DFT results

4H-silicon carbide (P6_3mc), carbon divacancy, 4H polytype, charge -1, spin 1/2, on the quasi-cubic site of C and the quasi-cubic site of C, about C1 symmetry, nucleus: C with 4 Si at 1.86 to 1.89 Å, 4.79 Å from the atom with the most spin | PBEsol on HSE06 geometries | A_iso(¹³C) 19.0 MHz | dipolar ¹³C hyperfine coupling constant T (A∥ = a_iso + 2T) 2.36 MHz | local spin population from Voronoi analysis 0.029 electrons
beta-gallium oxide (C2/m), defect pair of oxygen-site fluorine and oxygen-site carbon, charge 0, spin 1/2, on the O site with 3 Ga at a mean 1.91 Å and the O site with 3 Ga at a mean 1.87 Å, about C1 symmetry, nucleus: C with 3 Ga at 1.87 to 1.89 Å, part of the defect and with the most spin | HSE06 (remark: this charge is never the stable one) | A_iso(¹³C) 79.5 MHz | dipolar ¹³C hyperfine coupling constant T (A∥ = a_iso + 2T) 70.5 MHz | local spin population from Voronoi analysis 0.814 electrons | integrated s spin density inside the atomic PAW sphere 0.025 electrons | p-orbital spin population in the atom's PAW sphere 0.398 electrons
carbon (Fd-3m), interstitial carbon, charge -1, spin 1/2, about C2v symmetry, nucleus: C with 3 C at 1.30 to 1.41 Å, part of the defect and with the most spin | DD-PBE0 on HSE06 geometries | A_iso(¹³C) 74.7 MHz | dipolar ¹³C hyperfine coupling constant T (A∥ = a_iso + 2T) 77.2 MHz | local spin population from Voronoi analysis 0.646 electrons
alpha-quartz silica (P3_221), defect pair of silicon-site germanium and silicon-site carbon, charge +1, spin 1/2, about C1 symmetry, nucleus: C with 3 O at 1.27 to 1.28 Å, part of the defect, 2.48 Å from the atom with the most spin | HSE06 | A_iso(¹³C) 0.07 MHz | dipolar ¹³C hyperfine coupling constant T (A∥ = a_iso + 2T) 1.03 MHz | local spin population from Voronoi analysis -0.001 electrons
diamond cubic Si (Fd-3m), Au on Si's site next to C on Si's site, charge 0, spin 1/2, about Cs symmetry, nucleus: C with 3 Si at 1.93 Å and 1 Au at 2.23 Å, part of the defect, 4.08 Å from the atom with the most spin | DD-PBE0 on HSE06 geometries | A_iso(¹³C) -3.52 MHz | dipolar ¹³C hyperfine coupling constant T (A∥ = a_iso + 2T) 2.12 MHz | local spin population from Voronoi analysis 0.017 electrons
α-alumina (R-3c), aluminum-site carbon, charge +3, spin 1, about C1 symmetry, nucleus: C with 3 O at 1.29 to 1.30 Å, part of the defect, 2.84 Å from the atom with the most spin | DD-PBE0 on HSE06 geometries | A_iso(¹³C) -0.09 MHz | dipolar ¹³C hyperfine coupling constant T (A∥ = a_iso + 2T) 0.57 MHz | local spin population from Voronoi analysis 0.001 electrons
β-silicon nitride, defect pair of nitrogen-site carbon and silicon-site aluminum, charge +1, spin 1/2, on the N site with 3 Si at a mean 1.73 Å, about C1 symmetry, nucleus: C with 1 N at 1.54 Å, 2 Si at 1.93 Å and 1 Al at 2.26 Å, part of the defect and with the most spin | HSE06 | A_iso(¹³C) 68.3 MHz | dipolar ¹³C hyperfine coupling constant T (A∥ = a_iso + 2T) 59.7 MHz | local spin population from Voronoi analysis 0.601 electrons | integrated s spin density inside the atomic PAW sphere 0.021 electrons | p-orbital spin population in the atom's PAW sphere 0.327 electrons